Computed values

According to HSE06 (partly with r²SCAN force constants) + T-matrix and Boltzmann transport, Cl on C's site in 3C-SiC [F-43m] (charge +1, no free-carrier scattering, 1e20 defects/cm³, 300 K, relaxation-time approximation) (remark: the same calculation in r2SCAN missed its lab check on dopants that give free carriers; the defect's scattering is probably a little low; may not be converged in the phonon mesh; from a small supercell, whose images affect the defect strongly) has a phonon frequency f_50 at 50% of the accumulated κ_ph of 2.2 THz and a phonon mean free path Λ corresponding to a normalized cumulative thermal conductivity of 50% of 2500 nm.